Calculated properties

Calculations on an In atom (neighbours O at 2.02, 2.06, 2.06 and 2.09 Å; nearest metal Ga at 3.29 Å; 2.39 Å from the defect) at an O vacancy (charge +2; the missing O was bonded to 1 In, 1 Ga and 1 Zn; nearest metals Ga at 2.1 Å, In at 2.4 Å, Zn at 2.4 Å, Zn at 2.8 Å and In at 3.2 Å) in low-density non-crystalline InGaZnO4 (mass density 5.24 g/cm³) with DFT (r2SCAN) (remark: not checked against measurements; a learned potential made the glass; without the cell's charged background, about 0.2 eV higher per unit of positive charge; with the core hole its sign may differ) yield a ΔE_B(In 1s, initial state) with respect to the pristine-film In average of 0.32 eV and an initial-state In 1s core-level shift (CLS) from the same atom's binding energy in the pristine structure of 0.83 eV.